DFT results

nickel monoaluminide (space group #221), step along [011] on the Al-ended (100) surface, unreconstructed single-layer step, from vicinal (6 -1 1) with terrace width 12.2 Å, most stable edge termination in PBEsol at midpoint chemical potentials, its lowest-coordinated atom being 7-fold coordinated Al, deficient by 1 Al per period relative to the bulk and terraces, for the 12-fold coordinated Al atom (2.98 Å cutoff) by DFT (PBEsol) => outward displacement from the bulk site (normal to the vicinal surface) 0.11 Å, mean change in its bond lengths from the bulk 0.1 %